Q: What does HSE06 on r2SCAN geometries give for an In atom (bonded to 5 O; to 6 O without the defect; 2.65 Å from the defect) at an O vacancy holding one H (charge -1; as H on metal; the missing O was bonded to 2 In and 1 Ga; nearest metals Ga at 1.7 Å, In at 2.6 Å, Ga at 3.2 Å, Zn at 3.3 Å and In at 3.5 Å) in low-density a-InGaZnO4 (ρ = 4.75 g/cm³) (remark: such values missed their lab check, which had only other elements; a learned potential made the glass; it may ionize in a larger cell; metals trap two of the electrons, and in HSE06 such forms are almost never as stable as charge +1)?
A: The quadrupole coupling C_Q of ¹¹⁵In is 359 MHz.